Simulation summary

With DFT (r2SCAN), we obtain for a Zn atom (bonded to 3 O; 3.60 Å from the defect) at an O vacancy (charge 0; the missing O was bonded to 3 In; nearest metals In at 1.8 Å, In at 1.9 Å, In at 2.3 Å, Ga at 3.2 Å and Zn at 3.6 Å) in amorphous InGaZnO4 of low density (4.75 g/cm³) (remark: not checked against measurements; a learned potential made the glass; with the core hole its sign may differ) an initial-state ΔBE(Zn 1s) vs. the Zn mean in the defect-free film of 0.61 eV and an initial-state Zn 1s core-level shift (CLS) from the same atom's binding energy in the pristine structure of 0.02 eV.

With DFT (r2SCAN), we obtain for a Zn atom (bonded to 4 O; 2.90 Å from the defect) at interstitial H (charge -1; as a hydroxyl; nearest metals Ga at 2.4 Å, Ga at 2.4 Å, Zn at 2.9 Å, Ga at 2.9 Å and Ga at 3.3 Å) in amorphous oxide of Ga and Zn in the atomic ratio 5:1 (remark: not checked against measurements; a learned potential made the glass; metals trap two of the electrons, and in HSE06 such forms are almost never as stable as charge +1; without the cell's charged background, about 0.2 eV higher per unit of positive charge; with the core hole its sign may differ) an initial-state ΔBE(Zn 1s) vs. the Zn mean in the defect-free film of -0.79 eV and an initial-state Zn 1s core-level shift (CLS) from the same atom's binding energy in the pristine structure of -0.72 eV.

With DFT (r2SCAN), we obtain for a Zn atom (bonded to 4 O; 3.75 Å from the defect) at an O vacancy holding one H (charge -1; as H on metal; the missing O was bonded to 4 Zn; nearest metals Zn at 1.4 Å, Zn at 1.6 Å, Zn at 1.8 Å, Zn at 2.2 Å and Zn at 3.6 Å) in amorphous oxide of Ga and Zn in the atomic ratio 1:5 (remark: not checked against measurements; a learned potential made the glass; metals trap two of the electrons, and in HSE06 such forms are almost never as stable as charge +1; without the cell's charged background, about 0.2 eV higher per unit of positive charge; with the core hole its sign may differ) an initial-state ΔBE(Zn 1s) vs. the Zn mean in the defect-free film of 0.01 eV and an initial-state Zn 1s core-level shift (CLS) from the same atom's binding energy in the pristine structure of 0.06 eV.

Calculations on a Zn atom (bonded to 4 O; 2.76 Å from the defect) at an O vacancy holding two H (charge 0; as two H on metals; the missing O was bonded to 1 Ga and 3 Zn; nearest metals Ga at 1.9 Å, Zn at 2.0 Å, Zn at 2.0 Å, Zn at 2.3 Å and Ga at 3.4 Å) in amorphous In-Ga-Zn oxide (In:Ga:Zn = 1:3:6) with DFT (r2SCAN) (remark: not checked against measurements; a learned potential made the glass; with the core hole its sign may differ) yield an initial-state ΔBE(Zn 1s) vs. the Zn mean in the defect-free film of 0.44 eV and an initial-state Zn 1s core-level shift (CLS) from the same atom's binding energy in the pristine structure of 0.15 eV.